Simulation summary

formula  system  method  remark  result
two-step (AB) thermal ALD of Pt on single-crystal Pt(111), A = Pt(CH3)2(CO)2, B = O3  doses: 10 Pa for 2 s then 100 Pa for 10 s, with 5 s purges  a mean-field microkinetic model on r²SCAN+rVV10//rev-vdW-DF2 (worse than guessing on published processes)  this model missed its lab check; the model has no sink for the precursor's carbon, so any that stays limits growth; saturation is unsure, as dense layers rebuild the surface  lowest deposition temperature within the ALD window, scanned from 50 to 400 °C 50 °C
AB-type thermal ALD of Mo on Mo(111) (A = MoH2Cp2, B = O3)  doses: 10 Pa for 2 s then 100 Pa for 10 s, with 5 s purges  a mean-field microkinetic model on r²SCAN+rVV10//rev-vdW-DF2 (worse than guessing on published processes)  this model missed its lab check; the growth of metal is probably false, as such processes give oxides; the precursor already loosens a ligand as it lands; the model has no sink for the precursor's carbon, so any that stays limits growth; saturation is unsure, as dense layers rebuild the surface  lowest deposition temperature within the ALD window, scanned from 50 to 400 °C 350 °C
thermal ALD of Ni on Ni(111) from NiCl2, then HCHO  doses: 10 Pa for 2 s then 100 Pa for 10 s, with 5 s purges  a mean-field microkinetic model on RPBE//rev-vdW-DF2 (worse than guessing on published processes)  this model missed its lab check; growth may be false or begin too cold, as the functionals may put it too far downhill; saturation is unsure, as dense layers rebuild the surface  lowest deposition temperature within the ALD window, scanned from 50 to 400 °C 250 °C; T_max of the ALD window (temperature scan from 50 to 400 °C) 400 °C
thermal ALD of Ir on Ir(211) from Ir(MeCp)(chd), then O2, then H2  doses: 10 Pa for 2 s then 100 Pa for 10 s then 100 Pa for 10 s, with 5 s purges, chd: 1,3-cyclohexadiene  a mean-field microkinetic model on r²SCAN+rVV10//rev-vdW-DF2 (worse than guessing on published processes)  this model missed its lab check; every site acts as a step edge in the model; the precursor already loosens a ligand as it lands; the model has no sink for the precursor's carbon, so any that stays limits growth; the window has gaps; near this end, a gap in growth may be false, as a full layer can jam in the model  lowest deposition temperature within the ALD window, scanned from 50 to 400 °C 225 °C
ZrSi2 by thermal ALD from ZrBr4 (first pulse) and SiH4 (second pulse) on the Si-terminated ZrSi2(021) surface (axes c < a < b)  doses: 10 Pa for 2 s then 100 Pa for 10 s, with 5 s purges  a mean-field microkinetic model on rev-vdW-DF2 (worse than guessing on published processes)  this model missed its lab check; some by-products' volatility is assumed; rests on which adsorbates are assumed to crowd each other  lowest deposition temperature within the ALD window, scanned from 50 to 400 °C 375 °C; T_max of the ALD window (temperature scan from 50 to 400 °C) 400 °C